Simulation summary

Compound & Case & Functional & Remark & Vertical level above valence band of amorphous ZrO2 (charge 0 to -1) [eV] & Relaxation energy after the vertical transition (charge 0 to -1) [eV] & Vertical level above valence band of amorphous ZrO2 (charge -1 to 0) [eV] & Relaxation energy after the vertical transition (charge -1 to 0) [eV] & Mass-weighted displacement ΔQ between the charge states (0/-1) [amu^½ Å] \\
\hline
Al_Zr defect near the interface between amorphous ZrO$_2$ and the amorphous Al$_2$O$_3$ beneath it & 2.7 Å from interface 1 in a-ZrO$_2$, coordinated by 8 O & HSE06 & one site in one model; a metastable level; not converged with the cell's size; this method missed its lab check; includes rebonding & 3.15 & 1.97 & -0.03 & 1.21 & 4.1 \\
missing O atom near the interface of amorphous ZrO$_2$ with amorphous SiO$_2$ & 5.7 Å from interface 2 in a-ZrO$_2$, coordinated by 3 Zr & HSE06 & one site in one model; the glass itself may hold the carrier; this method missed its lab check & 5.32 & 0.66 & 3.86 & 0.80 & 2.2 \\